Computed values

LaF3 (0001), ligand transfer F* + AlCl(CH3)2 → CH3* + AlFCl(CH3), which hands CH3 to a top La atom (originally bonded to 9 F; already with 2 CH3 in place of as many F), 1.33 nm² cell; r2SCAN+rVV10; Bader charge of the reacting La atom at the transition state: 2.26 e; Bader charge of the reacting F atom at the transition state: -0.88 e; Bader charge of the reacting Al atom at the transition state: 2.44 e; Bader charge of the reacting C atom at the transition state: -0.54 e